Simulation summary

compound	case	method	remark	(+4/+2) charge transition level above the VBM of amorphous In2O3 [eV]	(+2/-1) charge transition level above the VBM of amorphous In2O3 [eV]
O vacancy with added N near the amorphous HfO2/amorphous In2O3 interface	in the amorphous HfO2, 1.0 Å away from interface 1	HSE	one site in one model; includes a wider rearrangement of the stack; this method missed its lab check	1.70	1.88